monoclinic chromium aluminum carbide (Cr₂AlC) [No. 12]; PBEsol+SOC; net magnetic moment 0.33 μB per atom